Compound	Symmetry	Method	Spectral position of the reflectivity minimum [nm]	dip reflectance [%]
InAuGd	P$\bar{6}$2m	DFT (r2SCAN)	430	45
Ag$_2$IrMg$_8$	Immm	DFT (r2SCAN)	580	55
SnPd$_4$Mg$_2$Ca	R$\bar{3}$m	DFT (r2SCAN)	450	42
InPt$_2$Sr$_2$	Immm	DFT (r2SCAN)	460	37
GaRu$_2$Sc	P4/mmm	DFT (r2SCAN)	560	42
In$_5$CuLa$_6$	Cmmm	DFT (r2SCAN)	620	55
Sr2Ir2Si2B	C2/m	DFT (r2SCAN)	480	35
MgSc$_6$Sb$_2$	P$\bar{6}$2m	DFT (r2SCAN)	480	37